Computed values

We ran transition-state theory on r2SCAN+rVV10 on the reaction (O)2Al(OiPr)* + H2O → (O)2Al(OH)* + iPrOH (co-reactant's ligand exchange; following O-H* + AlMe2(OiPr) → O-AlMe(OiPr)* + CH4 and then O-H* + O-AlMe(OiPr)* → (O)2Al(OiPr)* + CH4; the grafted Al is bonded to two O, one OH and one Si of the surface) on OH-functionalized amorphous SiO2 (4.1 groups/nm²) (1.45 nm² cell) (remark: this method missed its lab check on barriers; one patch of a glass that a learned potential made; the products lie above the transition state) and found that its log10 of the first-order rate constant in s⁻¹ for barrier crossing from the adsorbed state at 100 °C is 8.3, its log10 of the first-order rate constant in s⁻¹ for barrier crossing from the adsorbed state at 200 °C is 9.1, its log10 of the first-order rate constant in s⁻¹ for barrier crossing from the adsorbed state at 300 °C is 9.7 and its log10 of the first-order rate constant in s⁻¹ for barrier crossing from the adsorbed state at 400 °C is 10.0.